Simulation summary

When La2Ag3Al5 in P-4m2 is calculated with DFT (r2SCAN), the interband ε2 (0.5 eV) is 82, the interband ε2 (0.75 eV) is 54, the interband ε2 (1 eV) is 39, the interband ε2 (1.25 eV) is 33, the interband ε2 (1.5 eV) is 23 and the interband ε2 (2 eV) is 26.